brannerite-type copper metavanadate [C2/m]; r²SCAN (remark: elastically unstable); elastic stiffness constant C11 145 GPa; elastic stiffness constant C12 77.0 GPa; elastic stiffness constant C13 33.5 GPa; elastic stiffness constant C22 238 GPa; elastic stiffness constant C23 74.6 GPa; elastic stiffness constant C33 93.3 GPa
Cu1 V1 Zn6 [P4/mmm]; r²SCAN; magnitude of C_Q(Cu) 3.33 MHz; highest zero-field quadrupole resonance frequency of the Cu nuclei 1.68 MHz
Ba2 Mn1 O6 Zr1 [Fm-3m]; HSE06; largest unsigned sphere-projected magnetic moment among manganese sites 2.66 Bohr magnetons
Na2Sb4O7 [C2/c]; r²SCAN; band-gap shift per unit pressure -125 meV/GPa; calculated dE_g/d ln V 2.49 eV; hydrostatic bulk modulus 19.9 GPa
Pd9In2Sb [P4/mmm]; r²SCAN; magnitude of C_Q(Sb) 8.40 MHz; highest zero-field quadrupole resonance frequency of the Sb nuclei 2.52 MHz
Ba6Sb2AsTe [P21/c]; r2SCAN+rVV10; Te 5p contribution to N(E_F) in states per eV per Te atom 0.041
Pd5 Zn4 Zr1 [P4/mmm]; r²SCAN; heat of formation -0.60 eV atom⁻¹
Ga1 Ge1 Sr1 [P3m1]; r²SCAN; magnitude of C_Q(Ga) 0.856 MHz; highest zero-field quadrupole resonance frequency of the Ga nuclei 0.428 MHz; germanium electric field gradient (V_zz) -2.04 ×10²¹ V/m²; electric field gradient asymmetry η at the germanium nucleus 0.00; magnitude of C_Q(Ge) 9.66 MHz; highest zero-field quadrupole resonance frequency of the Ge nuclei 1.61 MHz
Ga1 In2 Mg4 [Immm]; r²SCAN; number of 5s electrons per indium atom in filled states 1.4; barycentre of the filled part of the In 5s band referenced to the Fermi energy -5.33 eV; number of 5p electrons per indium atom in filled states 2.7; barycentre of the filled part of the In 5p band referenced to the Fermi energy -3.13 eV; number of 4s electrons per gallium atom in filled states 1.6; barycentre of the filled part of the Ga 4s band referenced to the Fermi energy -6.40 eV
InGaF6 [P-31c]; r²SCAN; average Bader charge of In 2.26 e; average Bader charge of Ga 2.23 e; average Bader charge of F -0.75 e
Au4 In1 Sc2 Zn1 [R-3m]; r²SCAN; Sc 3d contribution to N(E_F) in states per eV per Sc atom 0.91; Au 5d contribution to N(E_F) in states per eV per Au atom 0.084; Zn 3d contribution to N(E_F) in states per eV per Zn atom 0.006; In 5s contribution to N(E_F) in states per eV per In atom 0.032; In 5p contribution to N(E_F) in states per eV per In atom 0.45
Cu1 Dy1 In1 [P-62m]; r²SCAN; average Bader charge of Dy 1.48 e; average Bader charge of Cu -1.01 e; average Bader charge of In -0.48 e
Al1 Ba3 In3 [C2/m]; r²SCAN; elastic stiffness constant C44 27.2 GPa; elastic stiffness constant C55 17.1 GPa; elastic stiffness constant C66 8.3 GPa; elastic stiffness constant C15 -2.3 GPa; elastic stiffness constant C25 4.6 GPa; elastic stiffness constant C35 -0.5 GPa
Ca1 O5 Sr4 [I4/m]; r²SCAN; m_n* parallel to the (001) plane 0.55 mₑ; conduction-band effective mass along c 0.52 mₑ
C16H16ClMnN2O3 [P21]; r2SCAN+rVV10; average Bader charge of N -1.31 e; average Bader charge of H 0.14 e; average Bader charge of Mn 1.76 e; average Bader charge of C 0.19 e; average Bader charge of O -1.23 e; average Bader charge of Cl -0.74 e
Ge2 Pd1 Zr2 [C2/m]; r²SCAN; cell volume per atom 18.0 Å^3/atom